Computed values

wurtzite GaN in P6_3mc, Ga-site Co (CoGa), charge -1, spin 3/2, about C3v symmetry by DD-PBE0 on HSE06 geometries → total net spin on cobalt atoms 2.62 electrons, total net spin on gallium atoms 0.06 electrons, total net spin on nitrogen atoms 0.32 electrons